DFT results

crystal; method; remark; result
1L-Mo0.25W0.75Te2/1L-WTe2; r²SCAN+rVV10 with HSE06 band edges; -; electron barrier from the lower sheet into the upper -0.00627 eV
Ag(111)/Ba2ZnBi2(010) Schottky contact; r²SCAN+rVV10 with HSE06 band edges; this method failed a lab check: a barrier's change between two metals on one substrate; "electron barrier 0.0959 eV; hole barrier -0.0640 eV"
AlSb(110)/InP(110) interface; r²SCAN+rVV10; -; "work of separation 1.70 J/m²; shortest distance across 2.35 Å; interface dipole -0.0309 eV"
Nd(0001)/ZnO(0001)B interface, lattice match 2; r²SCAN+rVV10; -; "shortest distance across 2.39 Å; interface dipole 0.521 eV"
Mg(0001)/Na2Te(111) interface; r²SCAN+rVV10; this method failed a lab check: work of separation; work of separation 0.294 J/m²
FeP2(010)/PbS(111) heterojunction; r²SCAN+rVV10 with HSE06 band edges; -; "valence offset (film less substrate) -1.27 eV; conduction offset (film less substrate) -0.0998 eV"
TiN(001) on top of Al-terminated Ta2AlC(0001); r²SCAN+rVV10; -; "work of separation 1.80 J/m²; work of adhesion (at most twice the metal's surface energy) 1.80 J/m²; contact angle 89.3 degrees; spacing 2.20 Å"
Im-3m V(110) on Fdd2 Y3Ge5(001); r²SCAN+rVV10; -; "work of separation 3.40 J/m²; shortest distance across 2.38 Å; contact potential 0.583 eV"
Al0.875Ga0.125P0.1875Sb0.8125/InAlSb (18.75% In) interface on Al0.8125Ga0.1875Sb(110); HSE06 with spin–orbit coupling; -; "electron barrier from the first layer into the second 0.187 eV; hole barrier from the first layer into the second -0.157 eV; theoretical first layer's gap 1.30 eV; theoretical second layer's gap 1.33 eV"
I4/mmm In(110) on C2/m HgCdO2(100); r²SCAN+rVV10; -; "shortest distance across 2.20 Å; interface dipole -0.404 eV"
hexagonal La(0001)/CaMg2Bi2(0001) Schottky contact, lattice match 2; r²SCAN+rVV10 with HSE06 band edges; this method failed a lab check: a barrier's change between two metals on one substrate; electron barrier 0.371 eV
Al(110)/NaInS2(10-14) interface; r²SCAN+rVV10; this method failed a lab check: work of separation; work of separation 0.699 J/m²